| crystal | space group | method | remark | magnetic moment [μB/atom] |
|---|---|---|---|---|
| CsScHf₃Zr₈N₁₆ | R3̄m | DFT-r2SCAN | - | 0.00 |
| Ti₆Ga₂N | Fm3̄m | DFT-r2SCAN | the magnetic order is undecided | 0.11 |
| Ni₂BeZn | P4/mmm | DFT-r2SCAN | - | 0.00 |
| CdZnOS | Pca21 | DFT-r2SCAN | - | 0.00 |
| Sc₂Mg₂N | P3̄m1 | vdW-DF-cx | - | 0.00 |
| SrLaScSiO₆ | F4̄3m | DFT-r2SCAN | - | 0.00 |
| Ca₄PtPb₃ | P4/mmm | DFT-r2SCAN | - | 0.00 |
| Cd2GeON2 | Cc | DFT-r2SCAN | - | 0.00 |